DFT results

formula  space group  system  method  remark  result
zinc-blende SiGe  F-43m  B on Ge's site next to a vacancy of Si, an ordered alloy, in its lowest form at each charge  HSE  not checked against measurements  thermodynamic transition level ε(+1/0) relative to the valence band maximum at a hydrostatic volumetric strain of -1.5% 0.128 eV; thermodynamic transition level ε(+1/0) relative to the valence band maximum at a hydrostatic volumetric strain of +1.5% 0.198 eV; E_v-referenced +1/0 charge-state transition energy at +2% biaxial strain in the (001) plane, most favourable orientation 0.002 eV; thermodynamic transition level (+1/0) relative to the valence band maximum, uniaxial stress along [110] giving -1% strain, energetically preferred orientation 0.022 eV; thermodynamic transition level (+1/0) relative to the valence band maximum, uniaxial stress along [110] giving +1% strain, energetically preferred orientation 0.131 eV
baddeleyite-type HfO2  -  Hf-site Si paired with the O self-interstitial, ground-state configuration in each charge state  HSE  the supercell may bias an open shell's anisotropy; not checked against measurements  thermodynamic transition level ε(+1/0) relative to the valence band maximum at a hydrostatic volumetric strain of -1.5% 1.253 eV; thermodynamic transition level ε(+1/0) relative to the valence band maximum at a hydrostatic volumetric strain of +1.5% 1.063 eV; defect level E(+1/0) − E_v, (001) biaxial strain of -2% 1.349 eV; defect level E(+1/0) − E_v, (001) biaxial strain of +2% 0.906 eV; thermodynamic transition level ε(+1/0) relative to the valence band maximum, uniaxial stress along [100] giving -1% strain 1.189 eV; thermodynamic transition level ε(+1/0) relative to the valence band maximum, uniaxial stress along [100] giving +1% strain 1.105 eV
beta-Si3N4  P63/m  Si on N's site next to interstitial H, in its lowest form at each charge  HSE  the pair may not be bound; not checked against measurements  thermodynamic transition level ε(0/-2) relative to the valence band maximum at a hydrostatic volumetric strain of -1.5% 4.438 eV; thermodynamic transition level ε(0/-2) relative to the valence band maximum at a hydrostatic volumetric strain of +1.5% 4.515 eV; defect level E(0/-2) − E_v, (001) biaxial strain of -2% 4.290 eV; defect level E(0/-2) − E_v, (001) biaxial strain of +2% 4.609 eV; thermodynamic transition level (0/-2) relative to the valence band maximum, uniaxial stress along [100] giving -1% strain, energetically preferred orientation 4.420 eV; thermodynamic transition level (0/-2) relative to the valence band maximum, uniaxial stress along [100] giving +1% strain, energetically preferred orientation 4.477 eV
α-quartz SiO2  -  Si-site Os, ground-state configuration in each charge state  HSE  the spin is unsure; the supercell may bias an open shell's anisotropy; not checked against measurements  thermodynamic transition level ε(+1/0) relative to the valence band maximum at a hydrostatic volumetric strain of -1.5% 3.141 eV; thermodynamic transition level ε(+1/0) relative to the valence band maximum at a hydrostatic volumetric strain of +1.5% 3.120 eV; defect level E(+1/0) − E_v, (001) biaxial strain of -2% 3.171 eV; defect level E(+1/0) − E_v, (001) biaxial strain of +2% 3.073 eV; thermodynamic transition level (+1/0) relative to the valence band maximum, uniaxial stress along [100] giving -1% strain, energetically preferred orientation 3.125 eV; thermodynamic transition level (+1/0) relative to the valence band maximum, uniaxial stress along [100] giving +1% strain, energetically preferred orientation 3.117 eV
C  Fd-3m  W substitutional, ground-state configuration in each charge state  HSE  -  thermodynamic transition level ε(+1/0) relative to the valence band maximum at a hydrostatic volumetric strain of -1.5% 1.258 eV; thermodynamic transition level ε(+1/0) relative to the valence band maximum at a hydrostatic volumetric strain of +1.5% 1.242 eV; E_v-referenced +1/0 charge-state transition energy at -2% biaxial strain in the (001) plane, most favourable orientation 1.369 eV; E_v-referenced +1/0 charge-state transition energy at +2% biaxial strain in the (001) plane, most favourable orientation 1.107 eV; thermodynamic transition level (+1/0) relative to the valence band maximum, uniaxial stress along [110] giving -1% strain, energetically preferred orientation 1.294 eV; thermodynamic transition level (+1/0) relative to the valence band maximum, uniaxial stress along [110] giving +1% strain, energetically preferred orientation 1.210 eV
AlN  -  Al-site Mn, ground-state configuration in each charge state  HSE  not checked against measurements  thermodynamic transition level ε(0/-1) relative to the valence band maximum at a hydrostatic volumetric strain of -1.5% 2.384 eV; thermodynamic transition level ε(0/-1) relative to the valence band maximum at a hydrostatic volumetric strain of +1.5% 2.247 eV; defect level E(0/-1) − E_v, (001) biaxial strain of -2% 2.486 eV; defect level E(0/-1) − E_v, (001) biaxial strain of +2% 2.129 eV; thermodynamic transition level (0/-1) relative to the valence band maximum, uniaxial stress along [100] giving -1% strain, energetically preferred orientation 2.352 eV; thermodynamic transition level (0/-1) relative to the valence band maximum, uniaxial stress along [100] giving +1% strain, energetically preferred orientation 2.282 eV
4H-SiC  P63mc  B on Si's site next to interstitial H, in its lowest form at each charge  HSE  not checked against measurements  thermodynamic transition level ε(0/-1) relative to the valence band maximum at a hydrostatic volumetric strain of -1.5% 3.095 eV; thermodynamic transition level ε(0/-1) relative to the valence band maximum at a hydrostatic volumetric strain of +1.5% 3.056 eV; defect level E(0/-1) − E_v, (001) biaxial strain of +2% 2.957 eV; thermodynamic transition level ε(0/-1) relative to the valence band maximum, uniaxial stress along [100] giving -1% strain 3.009 eV; thermodynamic transition level ε(0/-1) relative to the valence band maximum, uniaxial stress along [100] giving +1% strain 3.035 eV
bixbyite In2O3  -  H interstitial paired with the O self-interstitial, ground-state configuration in each charge state  HSE  the pair may not be bound; the supercell may bias an open shell's anisotropy; not checked against measurements  thermodynamic transition level ε(+2/+1) relative to the valence band maximum at a hydrostatic volumetric strain of -1.5% 0.534 eV; thermodynamic transition level ε(+2/+1) relative to the valence band maximum at a hydrostatic volumetric strain of +1.5% 0.613 eV; E_v-referenced +2/+1 charge-state transition energy at -2% biaxial strain in the (001) plane, most favourable orientation 0.419 eV; E_v-referenced +2/+1 charge-state transition energy at +2% biaxial strain in the (001) plane, most favourable orientation 0.583 eV; thermodynamic transition level (+2/+1) relative to the valence band maximum, uniaxial stress along [110] giving -1% strain, energetically preferred orientation 0.575 eV; thermodynamic transition level (+2/+1) relative to the valence band maximum, uniaxial stress along [110] giving +1% strain, energetically preferred orientation 0.603 eV
hexagonal La2O3  P-3m1  La-site Sc, ground-state configuration in each charge state  HSE  the supercell may bias an open shell's anisotropy; unreliable, as a carrier is only weakly bound; not checked against measurements  thermodynamic transition level ε(0/-1) relative to the valence band maximum at a hydrostatic volumetric strain of -1.5% 4.941 eV; thermodynamic transition level ε(0/-1) relative to the valence band maximum at a hydrostatic volumetric strain of +1.5% 4.896 eV; defect level E(0/-1) − E_v, (001) biaxial strain of -2% 5.009 eV; defect level E(0/-1) − E_v, (001) biaxial strain of +2% 4.727 eV; thermodynamic transition level (0/-1) relative to the valence band maximum, uniaxial stress along [100] giving -1% strain, energetically preferred orientation 4.891 eV; thermodynamic transition level (0/-1) relative to the valence band maximum, uniaxial stress along [100] giving +1% strain, energetically preferred orientation 4.880 eV
wurtzite GaN  P63mc  P on N's site next to a vacancy of N, in its lowest form at each charge  HSE  its two charges lie on unlike sites or axes; not checked against measurements  thermodynamic transition level ε(+1/0) relative to the valence band maximum at a hydrostatic volumetric strain of -1.5% 2.743 eV; thermodynamic transition level ε(+1/0) relative to the valence band maximum at a hydrostatic volumetric strain of +1.5% 2.790 eV; defect level E(+1/0) − E_v, (001) biaxial strain of -2% 2.664 eV; defect level E(+1/0) − E_v, (001) biaxial strain of +2% 2.686 eV; thermodynamic transition level (+1/0) relative to the valence band maximum, uniaxial stress along [100] giving -1% strain, energetically preferred orientation 2.695 eV; thermodynamic transition level (+1/0) relative to the valence band maximum, uniaxial stress along [100] giving +1% strain, energetically preferred orientation 2.746 eV
β-Ga2O3  C2/m  Bi on Ga's site, in its lowest form at each charge  HSE  the supercell may bias an open shell's anisotropy; not checked against measurements  thermodynamic transition level ε(+1/0) relative to the valence band maximum at a hydrostatic volumetric strain of -1.5% 2.136 eV; thermodynamic transition level ε(+1/0) relative to the valence band maximum at a hydrostatic volumetric strain of +1.5% 2.022 eV; defect level E(+1/0) − E_v, (001) biaxial strain of -2% 2.216 eV; defect level E(+1/0) − E_v, (001) biaxial strain of +2% 1.834 eV; thermodynamic transition level ε(+1/0) relative to the valence band maximum, uniaxial stress along [100] giving -1% strain 2.099 eV; thermodynamic transition level ε(+1/0) relative to the valence band maximum, uniaxial stress along [100] giving +1% strain 2.056 eV
AlAs  -  As-site O, ground-state configuration in each charge state  HSE  a charge isn't stable at this strain; not checked against measurements  thermodynamic transition level ε(0/-1) relative to the valence band maximum at a hydrostatic volumetric strain of -1.5% 1.392 eV; E_v-referenced 0/-1 charge-state transition energy at -2% biaxial strain in the (001) plane, most favourable orientation 1.105 eV; E_v-referenced 0/-1 charge-state transition energy at +2% biaxial strain in the (001) plane, most favourable orientation 1.230 eV; thermodynamic transition level (0/-1) relative to the valence band maximum, uniaxial stress along [110] giving -1% strain, energetically preferred orientation 1.332 eV; thermodynamic transition level (0/-1) relative to the valence band maximum, uniaxial stress along [110] giving +1% strain, energetically preferred orientation 1.365 eV
BN  F-43m  Ni on B's site, in its lowest form at each charge  HSE  not checked against measurements  thermodynamic transition level ε(0/-1) relative to the valence band maximum at a hydrostatic volumetric strain of -1.5% 2.771 eV; thermodynamic transition level ε(0/-1) relative to the valence band maximum at a hydrostatic volumetric strain of +1.5% 2.695 eV; E_v-referenced 0/-1 charge-state transition energy at -2% biaxial strain in the (001) plane, most favourable orientation 2.662 eV; E_v-referenced 0/-1 charge-state transition energy at +2% biaxial strain in the (001) plane, most favourable orientation 2.410 eV; thermodynamic transition level (0/-1) relative to the valence band maximum, uniaxial stress along [110] giving -1% strain, energetically preferred orientation 2.676 eV
monoclinic ZrO2  P2_1/c  O-site S, ground-state configuration in each charge state  HSE  not checked against measurements  thermodynamic transition level ε(+2/0) relative to the valence band maximum at a hydrostatic volumetric strain of -1.5% 2.134 eV; thermodynamic transition level ε(+2/0) relative to the valence band maximum at a hydrostatic volumetric strain of +1.5% 2.204 eV; defect level E(+2/0) − E_v, (001) biaxial strain of -2% 2.330 eV; defect level E(+2/0) − E_v, (001) biaxial strain of +2% 2.092 eV; thermodynamic transition level ε(+2/0) relative to the valence band maximum, uniaxial stress along [100] giving -1% strain 2.166 eV; thermodynamic transition level ε(+2/0) relative to the valence band maximum, uniaxial stress along [100] giving +1% strain 2.169 eV
Ge  -  single vacancy, ground-state configuration in each charge state  HSE  the spin is unsure  thermodynamic transition level ε(0/-1) relative to the valence band maximum at a hydrostatic volumetric strain of -1.5% 0.198 eV; thermodynamic transition level ε(0/-1) relative to the valence band maximum at a hydrostatic volumetric strain of +1.5% 0.127 eV; E_v-referenced 0/-1 charge-state transition energy at +2% biaxial strain in the (001) plane, most favourable orientation 0.072 eV; thermodynamic transition level (0/-1) relative to the valence band maximum, uniaxial stress along [110] giving -1% strain, energetically preferred orientation 0.197 eV; thermodynamic transition level (0/-1) relative to the valence band maximum, uniaxial stress along [110] giving +1% strain, energetically preferred orientation 0.146 eV
zircon-type ZrSiO4  -  O-site F paired with the H interstitial, ground-state configuration in each charge state  HSE  the supercell may bias an open shell's anisotropy; not checked against measurements  thermodynamic transition level ε(0/-1) relative to the valence band maximum at a hydrostatic volumetric strain of -1.5% 6.124 eV; thermodynamic transition level ε(0/-1) relative to the valence band maximum at a hydrostatic volumetric strain of +1.5% 5.959 eV; defect level E(0/-1) − E_v, (001) biaxial strain of -2% 6.188 eV; defect level E(0/-1) − E_v, (001) biaxial strain of +2% 5.876 eV; thermodynamic transition level (0/-1) relative to the valence band maximum, uniaxial stress along [100] giving -1% strain, energetically preferred orientation 6.075 eV; thermodynamic transition level (0/-1) relative to the valence band maximum, uniaxial stress along [100] giving +1% strain, energetically preferred orientation 6.003 eV
HfZrO4  Pc  Hf-site Mn, ordered phase of the alloy, minimum-energy defect configuration at each q  HSE  the supercell may bias an open shell's anisotropy; not checked against measurements  thermodynamic transition level ε(-1/-2) relative to the valence band maximum at a hydrostatic volumetric strain of -1.5% 2.877 eV; thermodynamic transition level ε(-1/-2) relative to the valence band maximum at a hydrostatic volumetric strain of +1.5% 2.616 eV; defect level E(-1/-2) − E_v, (001) biaxial strain of -2% 3.029 eV; defect level E(-1/-2) − E_v, (001) biaxial strain of +2% 2.494 eV; thermodynamic transition level ε(-1/-2) relative to the valence band maximum, uniaxial stress along [100] giving -1% strain 2.744 eV; thermodynamic transition level ε(-1/-2) relative to the valence band maximum, uniaxial stress along [100] giving +1% strain 2.739 eV
corundum (Al2O3)  -  Al-site Fe, ground-state configuration in each charge state  HSE  the supercell may bias an open shell's anisotropy; not checked against measurements  thermodynamic transition level ε(0/-1) relative to the valence band maximum at a hydrostatic volumetric strain of -1.5% 4.297 eV; thermodynamic transition level ε(0/-1) relative to the valence band maximum at a hydrostatic volumetric strain of +1.5% 4.170 eV; defect level E(0/-1) − E_v, (001) biaxial strain of -2% 4.307 eV; defect level E(0/-1) − E_v, (001) biaxial strain of +2% 3.921 eV; thermodynamic transition level (0/-1) relative to the valence band maximum, uniaxial stress along [100] giving -1% strain, energetically preferred orientation 4.238 eV; thermodynamic transition level (0/-1) relative to the valence band maximum, uniaxial stress along [100] giving +1% strain, energetically preferred orientation 4.173 eV
Si  -  F interstitial paired with the F interstitial, ground-state configuration in each charge state  HSE  the pair may not be bound; a charge isn't stable at this strain  thermodynamic transition level ε(+2/0) relative to the valence band maximum at a hydrostatic volumetric strain of -1.5% -0.040 eV; E_v-referenced +2/0 charge-state transition energy at -2% biaxial strain in the (001) plane, most favourable orientation -0.227 eV; E_v-referenced +2/0 charge-state transition energy at +2% biaxial strain in the (001) plane, most favourable orientation -0.189 eV; thermodynamic transition level (+2/0) relative to the valence band maximum, uniaxial stress along [110] giving -1% strain, energetically preferred orientation -0.070 eV; thermodynamic transition level (+2/0) relative to the valence band maximum, uniaxial stress along [110] giving +1% strain, energetically preferred orientation -0.053 eV
rutile GeO2  P42/mnm  Ti on Ge's site, in its lowest form at each charge  HSE  the supercell may bias an open shell's anisotropy; not checked against measurements  thermodynamic transition level ε(0/-1) relative to the valence band maximum at a hydrostatic volumetric strain of -1.5% 3.659 eV; thermodynamic transition level ε(0/-1) relative to the valence band maximum at a hydrostatic volumetric strain of +1.5% 3.531 eV; defect level E(0/-1) − E_v, (001) biaxial strain of -2% 3.666 eV; defect level E(0/-1) − E_v, (001) biaxial strain of +2% 3.561 eV; thermodynamic transition level ε(0/-1) relative to the valence band maximum, uniaxial stress along [100] giving -1% strain 3.608 eV; thermodynamic transition level ε(0/-1) relative to the valence band maximum, uniaxial stress along [100] giving +1% strain 3.594 eV
MgO  Fm-3m  Li on Mg's site next to a vacancy of Mg, in its lowest form at each charge  HSE  the pair may not be bound; the supercell may bias an open shell's anisotropy; not checked against measurements  thermodynamic transition level ε(-1/-2) relative to the valence band maximum at a hydrostatic volumetric strain of -1.5% 1.363 eV; thermodynamic transition level ε(-1/-2) relative to the valence band maximum at a hydrostatic volumetric strain of +1.5% 1.292 eV; E_v-referenced -1/-2 charge-state transition energy at -2% biaxial strain in the (001) plane, most favourable orientation 1.333 eV; thermodynamic transition level (-1/-2) relative to the valence band maximum, uniaxial stress along [110] giving -1% strain, energetically preferred orientation 1.302 eV; thermodynamic transition level (-1/-2) relative to the valence band maximum, uniaxial stress along [110] giving +1% strain, energetically preferred orientation 1.265 eV
alpha-BeO  -  oxygen divacancy, ground-state configuration in each charge state  HSE  not checked against measurements  thermodynamic transition level ε(+1/0) relative to the valence band maximum at a hydrostatic volumetric strain of -1.5% 4.037 eV; thermodynamic transition level ε(+1/0) relative to the valence band maximum at a hydrostatic volumetric strain of +1.5% 4.182 eV; defect level E(+1/0) − E_v, (001) biaxial strain of -2% 3.955 eV; defect level E(+1/0) − E_v, (001) biaxial strain of +2% 4.164 eV; thermodynamic transition level (+1/0) relative to the valence band maximum, uniaxial stress along [100] giving -1% strain, energetically preferred orientation 4.090 eV; thermodynamic transition level (+1/0) relative to the valence band maximum, uniaxial stress along [100] giving +1% strain, energetically preferred orientation 4.124 eV
cassiterite (SnO2)  -  Sn-site Mn, ground-state configuration in each charge state  HSE  the supercell may bias an open shell's anisotropy; not checked against measurements  thermodynamic transition level ε(+1/0) relative to the valence band maximum at a hydrostatic volumetric strain of -1.5% 0.256 eV; thermodynamic transition level ε(+1/0) relative to the valence band maximum at a hydrostatic volumetric strain of +1.5% 0.311 eV; defect level E(+1/0) − E_v, (001) biaxial strain of -2% 0.268 eV; defect level E(+1/0) − E_v, (001) biaxial strain of +2% 0.309 eV; thermodynamic transition level ε(+1/0) relative to the valence band maximum, uniaxial stress along [100] giving -1% strain 0.285 eV; thermodynamic transition level ε(+1/0) relative to the valence band maximum, uniaxial stress along [100] giving +1% strain 0.288 eV
InGaZnO4  P2/m  Ga-site Tc, ordered-cation model, ground-state structure for each q  HSE  the supercell may bias an open shell's anisotropy; not checked against measurements  thermodynamic transition level ε(+1/0) relative to the valence band maximum at a hydrostatic volumetric strain of -1.5% 2.714 eV; thermodynamic transition level ε(+1/0) relative to the valence band maximum at a hydrostatic volumetric strain of +1.5% 2.727 eV; defect level E(+1/0) − E_v, (001) biaxial strain of -2% 2.966 eV; defect level E(+1/0) − E_v, (001) biaxial strain of +2% 2.515 eV; thermodynamic transition level ε(+1/0) relative to the valence band maximum, uniaxial stress along [100] giving -1% strain 2.758 eV; thermodynamic transition level ε(+1/0) relative to the valence band maximum, uniaxial stress along [100] giving +1% strain 2.685 eV